Simulation summary

formula, case, theory, result
the gas-phase silylation SiH3N(CH3)2 + SiH2Cl2 → CH3N(CH3)SiH2SiHCl2 + H2, -, ωB97X-D3(BJ), Si-Si distance (new bond in the first product) 2.33 Å; Si-Si Mayer bond order (new bond in the first product) 0.90; Hirshfeld partial charge on Si at the reaction center of the first product 0.27 e; r(H-H) for the newly formed bond in product 2 0.76 Å; Mayer bond order between the two newly bonded H atoms of the second product 1.00
first transition state in the aqueous cleavage of the Si-Si bond of Si(SiH3)(OH)2-SiH3 (a cluster model of silicon) by water (helped by NH3), "3 further explicit waters, etchant at 1 mol/L, associative path; at this point: Si-O forms and H transfer", B3LYP-D4/C-PCM, internuclear distance of the scissile Si–Si bond to the leaving group 2.354 Å; imaginary frequency (absolute value) 752 1/cm; bond-forming Si–O distance 2.114 Å; angle between the incoming and leaving groups at the reaction center 85 deg
third intermediate in the aqueous cleavage of the Si-Si bond of SiH(OSiH3)(SiH3)-SiH3 (a cluster model of silicon's native oxide) by F⁻, "3 further explicit waters, etchant at 1 mol/L, associative path; at this point: with the bond broken and a new group on the center", B3LYP-D4/C-PCM, internuclear distance of the scissile Si–Si bond to the leaving group 4.301 Å; new-bond length d(Si–F) 1.707 Å; angle between the newly bound group and the leaving group at the reaction center 134 deg
transition state in the aqueous cleavage of the Si-Si bond of Si(SiH3)2(OH)-SiH3 (a cluster model of silicon) by water, "no further explicit waters, etchant at 1 mol/L, direct path with no adduct; at this point: Si-O forms, Si-Si breaks and H transfer", B3LYP-D4/C-PCM, internuclear distance of the scissile Si–Si bond to the leaving group 3.213 Å; imaginary frequency (absolute value) 203 1/cm; bond-forming Si–O distance 1.832 Å; angle between the incoming and leaving groups at the reaction center 73 deg
"first transition state in the aqueous cleavage of the Si-Si bond of Si(OH)2-Si on an edge of a ten-atom cage cut from silicon and capped with H, as on a (100) face (a cluster model of silicon) by HF", "3 further explicit waters, etchant at 1 mol/L, associative path; at this point: Si-F forms and 2 H transfers", B3LYP-D4/C-PCM, internuclear distance of the scissile Si–Si bond to the leaving group 2.369 Å; imaginary frequency (absolute value) 74 1/cm; bond-forming Si–F distance 1.985 Å; angle between the incoming and leaving groups at the reaction center 84 deg
first intermediate in the aqueous cleavage of the Si-Si bond of SiH2(OH)-Si(OH)3 (a cluster model of silicon) by OH⁻, "3 further explicit waters, etchant at 1 mol/L, associative path; at this point: adduct", B3LYP-D4/C-PCM, internuclear distance of the scissile Si–Si bond to the leaving group 2.368 Å
first transition state in the aqueous oxidation of the Si-Si bond of Si(OH)3-SiH3 (a cluster model of silicon) by H2O2, "4 further explicit waters, etchant at 1 mol/L, multistep oxidation; at this point: Si-O forms and H transfer", B3LYP-D4/C-PCM, internuclear distance of the scissile Si–Si bond to the leaving group 2.364 Å; imaginary frequency (absolute value) 432 1/cm; bond-forming Si–O distance 1.978 Å; angle between the incoming and leaving groups at the reaction center 82 deg
"fourth transition state in the aqueous cleavage of the Si-Si bond of SiH-Si at a corner of a ten-atom cage cut from silicon and capped with H, as on a (111) face (a cluster model of silicon) by F⁻", "3 further explicit waters, etchant at 1 mol/L, associative path; at this point: H transfer", B3LYP-D4/C-PCM, internuclear distance of the scissile Si–Si bond to the leaving group 4.250 Å; imaginary frequency (absolute value) 1016 1/cm